compound	symmetry	method	ΔE(VB1–VB2) [eV]
CaSr2Te3	#71	r²SCAN+rVV10	0.00
C4H4N4Cl2	#14	r²SCAN+rVV10	0.00
NbSrSbO6	#163	r2SCAN meta-GGA	0.00
TaInTl2Cl8	#10	r²SCAN+rVV10	1.05